Within r²SCAN+rVV10, I41/amd TbAsO4(100) on R-3m KPrS2(0001) is found to have a work of interfacial separation of 0.21 J/m2, a shortest nearest-neighbour distance across the interface of 2.78 Å and an interface dipole potential of 0.83 eV.
Within r²SCAN+rVV10, RuAl (110) on top of PtSi (210) (remark: this method failed its lab check) is found to have a work of separation (WoS) of 3.18 J/m2, an effective work of adhesion min(W_sep, 2γ_metal) of 3.18 J/m2 and a contact angle of 80 deg.
Within r²SCAN+rVV10, CuZn (110) on top of LiGaO2 (010) (remark: this method failed a lab check: a work of adhesion's change between two substrates) is found to have a work of separation (WoS) of 1.13 J/m2, an effective work of adhesion min(W_sep, 2γ_metal) of 1.13 J/m2 and a contact angle of 108 deg.
Within r²SCAN+rVV10, Al (100) (Fm-3m)/Al2O3 (100) (C2/m) (remark: this method failed a lab check: work of separation) is found to have a work of interfacial separation of 0.35 J/m2.
Within r²SCAN+rVV10, Immm Nb3B4(001) on P213 RuSi(110) (remark: this method failed a lab check: work of separation) is found to have a work of interfacial separation of 4.41 J/m2.
Within r²SCAN+rVV10, Bi (0001) (R-3m)/WSe2 (0001) (P63/mmc) (remark: this method failed a lab check: work of separation) is found to have a work of interfacial separation of 0.29 J/m2.
FeB (110) (Pnma)/CuSe2 (101) (Pnnm) was studied in r²SCAN+rVV10, where its work of interfacial separation equals 1.62 J/m2, its shortest nearest-neighbour distance across the interface equals 1.97 Å and its interfacial contact potential equals -0.36 eV.
Mg (0001) on top of WB (112) was studied in r²SCAN+rVV10, where its work of separation (WoS) equals 2.32 J/m2, its effective work of adhesion min(W_sep, 2γ_metal) equals 1.33 J/m2, its contact angle equals 0 deg and its interface spacing equals 2.07 Å.
Within r²SCAN+rVV10, TbHg (110) (Pm-3m)/BaCu2Se2 (001) (Pnma) (remark: this method failed a lab check: work of separation) is found to have a work of interfacial separation of 2.06 J/m2.
P2/c GdTaO4(001) on R-3m CaCN2(01-12) was studied in r²SCAN+rVV10, where its work of interfacial separation equals 1.09 J/m2, its shortest nearest-neighbour distance across the interface equals 2.31 Å and its interface dipole potential equals 0.56 eV.
XeF3 (010) (P21/c)/BaTiO3 (100) (Amm2) was studied in r²SCAN+rVV10, where its work of interfacial separation equals 0.93 J/m2, its shortest nearest-neighbour distance across the interface equals 1.87 Å and its interface dipole potential equals 0.06 eV.
Within r²SCAN+rVV10, Ti5Si4 (001) (P41212)/TiAl (101) (P4/mmm) is found to have a work of interfacial separation of 3.18 J/m2, a shortest nearest-neighbour distance across the interface of 2.45 Å and an interfacial contact potential of 0.01 eV.
GdNbO4 (110) (C2/c)/HgCdTe2 (100) (P-4m2) [zincblende (110)] was studied in r²SCAN+rVV10, where its work of interfacial separation equals 0.45 J/m2, its shortest nearest-neighbour distance across the interface equals 2.31 Å and its interface dipole potential equals -1.11 eV.
Within r²SCAN+rVV10, P4/mmm MnPt(110) on Fm-3m CaF2(110) (remark: this method failed a lab check: work of separation) is found to have a work of interfacial separation of 0.90 J/m2.
Li (100) (Im-3m)/Na2Se (111) (Fm-3m) was studied in r²SCAN+rVV10 (remark: this method failed a lab check: work of separation), where its work of interfacial separation equals 0.42 J/m2.
P6/mmm ScB2(10-11) on Ia-3 Y2O3(110) was studied in r²SCAN+rVV10 (remark: this method failed a lab check: work of separation), where its work of interfacial separation equals 1.56 J/m2.